DFT results

Formula; Symmetry; Case; Method; Remark; Result
(110)-oriented rock-salt titanium mononitride surface; Fm3̄m, cubic; 9.0 Å film; GGA-PBE; -; D(E) averaged from about 0.2 eV below to about 0.2 eV above EF 0.406 states/eV per atom
(100)-oriented B1 La1 N1 Ni1 surface; P4/nmm, tetragonal; 5.6 Å film; r²SCAN; -; D(E) averaged from about 0.2 eV below to about 0.2 eV above EF 0.496 states/eV per atom
ZrPtGe₂ (zirconium platinum germanide); Pmn2₁, orthorhombic; (100) face, 8.2 Å film; GGA-PBEsol; -; D(E) averaged from about 0.2 eV below to about 0.2 eV above EF 0.531 states/eV per atom
(100)-oriented C1 N1 Nb2 surface; Imm2, orthorhombic; 8.9 Å film; r²SCAN; -; D(E) averaged from about 0.2 eV below to about 0.2 eV above EF 0.560 states/eV per atom
K-Hg compound KHg₂; Imma, orthorhombic; (100) face, 10.2 Å film; GGA-PBEsol; -; D(E) averaged from about 0.2 eV below to about 0.2 eV above EF 0.509 states/eV per atom
WMoSi₄ (tungsten molybdenum silicide); -; (100) slab, about 9 Å thick ({110} on the underlying tetragonal axes), with Nb for the outermost Mo; r²SCAN; -; D(E) averaged from about 0.2 eV below to about 0.2 eV above EF 0.422 states/eV per atom
CoPtSi₂ (cobalt platinum silicide); Pmn2₁, orthorhombic; (100) face, 6.8 Å film; PW91; -; D(E) averaged from about 0.2 eV below to about 0.2 eV above EF 0.557 states/eV per atom
(111)-oriented aluminum surface; Fm3̄m, cubic; 9.2 Å film; WC; -; D(E) averaged from about 0.2 eV below to about 0.2 eV above EF 0.454 states/eV per atom
NiCuAl2; Cm; (010) surface, 8.7 Å film; r²SCAN; -; D(E) averaged from about 0.2 eV below to about 0.2 eV above EF 0.386 states/eV per atom
HfZrN₂ (hafnium zirconium nitride); P6̄m2, hexagonal; -; GGA-PBEsol; -; "D(E) averaged from about 0.2 eV below to about 0.2 eV above EF 0.258 states/eV per atom; G_Hill 164.8 GPa; VRH-averaged elastic modulus E 411.9 GPa; second-order elastic constant C11 528.6 GPa; second-order elastic constant C12 152.8 GPa; second-order elastic constant C13 135.5 GPa"
Ir-Sn compound IrSn₂; Fm3̄m, cubic; -; PBE+rVV10L; -; "D(E) averaged from about 0.2 eV below to about 0.2 eV above EF 0.459 states/eV per atom; average Fermi velocity 7.306 10⁵ m/s"
(100)-oriented D022-TiGa₃ surface; -; 3.8 Å film; GGA-PBEsol; doubtful; D(E) averaged from about 0.2 eV below to about 0.2 eV above EF 0.710 states/eV per atom
Ta; Im-3m; (110) surface, 18.5 Å film; rVV10; -; D(E) averaged from about 0.2 eV below to about 0.2 eV above EF 1.261 states/eV per atom
iron; Fm3̄m, cubic; -; r²SCAN; doubtful; "D(E) averaged from about 0.2 eV below to about 0.2 eV above EF 1.543 states/eV per atom; average Fermi velocity 3.869 10⁵ m/s"
HfSiC2; -; (11-20) film, about 10 Å thick (on the ordered crystal's own axes), with Ta for the outermost Hf; GGA-PBEsol; -; D(E) averaged from about 0.2 eV below to about 0.2 eV above EF 0.228 states/eV per atom
rock-salt SnP; Fm-3m; (001) surface, 11.2 Å film; revPBE; -; D(E) averaged from about 0.2 eV below to about 0.2 eV above EF 0.437 states/eV per atom
(110)-oriented C1 N4 Ta2 V3 surface; I4/mmm, tetragonal; 4.2 Å film; r²SCAN; -; D(E) averaged from about 0.2 eV below to about 0.2 eV above EF 0.660 states/eV per atom
CoCuGe2; Pmn21; (100) surface, 3.5 Å film; r²SCAN; -; D(E) averaged from about 0.2 eV below to about 0.2 eV above EF 0.862 states/eV per atom
(100)-oriented orthorhombic TiNiSi surface; -; 9.1 Å film; GGA-PBEsol; -; D(E) averaged from about 0.2 eV below to about 0.2 eV above EF 0.659 states/eV per atom
ZrTi₂N₃ (zirconium titanium nitride); P3̄m1, trigonal; -; GGA-PBE; -; D(E) averaged from about 0.2 eV below to about 0.2 eV above EF 0.377 states/eV per atom
cobalt; -; (001) slab, about 12 Å thick, with Cu for the outermost Co; RPBE; -; "D(E) averaged from about 0.2 eV below to about 0.2 eV above EF 1.020 states/eV per atom; spin polarization P close to the Fermi level -70.75 %; maximum atom-resolved spin moment 1.695 μB"
VPBr; P63mc; -; PBE+D3(BJ); -; "D(E) averaged from about 0.2 eV below to about 0.2 eV above EF 0.845 states/eV per atom; spin polarization P close to the Fermi level -26.39 %; maximum atom-resolved spin moment 0.311 μB"
sederholmite (nickel(II) selenide); -; (101̄0) face, 6.3 Å film; GGA-PBEsol; -; D(E) averaged from about 0.2 eV below to about 0.2 eV above EF 0.676 states/eV per atom
Fe2Ni3; C2/m; (100) surface, 10.7 Å film; GGA-PBEsol; -; "D(E) averaged from about 0.2 eV below to about 0.2 eV above EF 1.007 states/eV per atom; spin polarization P close to the Fermi level -67.55 %; maximum atom-resolved spin moment 2.879 μB"
TiWNi4; C2/m; (100) surface, 11.6 Å film; GGA-PBEsol; -; D(E) averaged from about 0.2 eV below to about 0.2 eV above EF 0.910 states/eV per atom
Rh-Sn compound Rh₂Sn; Pnma, orthorhombic; (100) face, 5.5 Å film; GGA-PBEsol; -; D(E) averaged from about 0.2 eV below to about 0.2 eV above EF 1.286 states/eV per atom
Se1 Te1 Ti1; P3m1, trigonal; -; PBE+D3(BJ); -; "D(E) averaged from about 0.2 eV below to about 0.2 eV above EF 0.417 states/eV per atom; average Fermi velocity 3.896 10⁵ m/s"
(001)-oriented niobium disulphide surface; I4₁/amd, tetragonal; 9.5 Å film; RPBE; doubtful; D(E) averaged from about 0.2 eV below to about 0.2 eV above EF 0.357 states/eV per atom
2H-tantalum(IV) sulfide; -; two-dimensional (2D) nanosheet, 2 layers; LDA (VWN); -; D(E) averaged from about 0.2 eV below to about 0.2 eV above EF 0.754 states/eV per atom
Ga-Al compound GaAl; R3̄m, rhombohedral; (101̄0) face, 6.7 Å film; PBE+D3; doubtful; D(E) averaged from about 0.2 eV below to about 0.2 eV above EF 0.392 states/eV per atom
IrCoGeSi; P21; (001) surface, 14.1 Å film; GGA-PBEsol; -; D(E) averaged from about 0.2 eV below to about 0.2 eV above EF 0.608 states/eV per atom
Fe-Co-Ni compound FeCoNi₂; P4mm, tetragonal; (110) face, 3.5 Å film; GGA-PBEsol; doubtful; D(E) averaged from about 0.2 eV below to about 0.2 eV above EF 1.352 states/eV per atom